Computed values

AMSET (on r²SCAN's bands) predicts that CdAlSbSe [#29] has a mobility of electrons in the cell of 665.2 cm²/(V s) and a mobility of holes in the cell of 102.5 cm²/(V s).
AMSET (on r²SCAN's bands) predicts that AgZnInSe3 [#8] has a mobility of electrons in the cell of 925.8 cm²/(V s) and a mobility of holes in the cell of 37.9 cm²/(V s).
AMSET (on r²SCAN's bands) gives MgGaAlSnAs4 [#7] a mobility of electrons in the cell of 1059.9 cm²/(V s) and a mobility of holes in the cell of 130.3 cm²/(V s).
AMSET (on r²SCAN's bands) gives HgZn2In4Se9 [#5] (light: sun, lifetime: 1, gap: G0W0, bands: semilocal) a mobility of electrons in the cell of 277.2 cm²/(V s) and a mobility of holes in the cell of 23.5 cm²/(V s).